DFT results

LAK on r2SCAN geometries run on low-density a-InGaZnO4 model with ρ = 5.53 g·cm⁻³, Zn atom (neighbours O at 1.84, 1.93 and 1.95 Å; nearest metal In at 3.05 Å; 2.24 Å from the defect) at an O vacancy (charge +2; the missing O was bonded to 2 In, 1 Ga and 1 Zn; nearest metals Zn at 2.2 Å, In at 2.5 Å, In at 2.6 Å, Ga at 3.0 Å and Ga at 3.3 Å) (remark: such values missed their lab check; a learned potential made the glass; includes a lasting rearrangement of the glass) finished: quadrupole coupling C_Q of ⁶⁷Zn = 48.5 MHz, field-gradient asymmetry η = 0.57